Calculated properties

formula	space group	method	directionally averaged hole effective mass (harmonic mean) [m_0]	Hill shear modulus [GPa]	modulus of elasticity (Hill average) [GPa]	stiffness matrix element C11 [GPa]	stiffness matrix element C12 [GPa]
cubic LuGaO3	Pm-3m, no. 221	GGA-PBEsol	0.769	104.3	267.3	366.4	122.5